First-principles data

Formula, Symmetry, Case, Method, Theoretical band gap [eV], measured
Li₄Hf₂Se₅S, Pm, -, HSE06, 1.66, -
lutetium indium selenide LuInSe₂, R3m, -, r2SCAN, 0.76, -
Ir-In compound IrIn₂, Fddd, [100] axis strained uniaxially by -0.75%, HSE06, 0.00, -
2H-YCuO2, P63/mmc, -4.5% biaxial strain in the (0001) plane, HSE06, 4.01, unstrained YCuO2 (phase not stated): optical gap = 3.5 eV
InScAl2N4, P3m1, -, evGW0@r2SCAN, 2.85, -
SrCaSnPbTe₄, P2/m, [010] axis strained uniaxially by +3%, BLYP, 1.27, -
W-Co-Al compound W₃Co₂Al₃, P-62m, cell parameters taken from Ti₃Co₂Al₃, HSE06, 0.00, -
lead cadmium tin selenide Pb₂CdSnSe₄, P3m1, cell parameters taken from Pb₂CdZnSe₄, PBE0, 1.62, -
barium tin telluride Ba₂SnTe₃, C2/c, biaxially strained by -0.75% in the (001) plane, B1WC, 2.45, -
TaS₂ (tantalum disulfide), -, "nanosheet, uniaxially strained in-plane by +2.4%, normal to a shortest lattice vector", rSCAN, 0.00, -
Sc3Ga2Al3P8, Cmm2, +1.6% biaxial strain in the (001) plane, HSE06, 1.76, -
Rh-Cu compound RhCu, P3m1, external pressure of 2 GPa, LDA, 0.00, -